Calculated properties

the gas-phase ligand exchange WO(CH3)2F2 + Al(CH3)3 → WO(CH3)3F + Al(CH3)2F
functional: ωB97X-D3(BJ)
length of the newly formed W–C bond in the first product: 2.09 angstrom
Mayer bond order of the new W-C bond in the first product: 1.07
first product's Hirshfeld charge on tungsten: 0.73 e
length of the new aluminum–fluorine bond in the second reaction product: 1.67 angstrom
Mayer's bond order for the new aluminum-fluorine bond in the second-listed product: 1.06
q$_{Hirshfeld}$(Al) in product 2: 0.65 e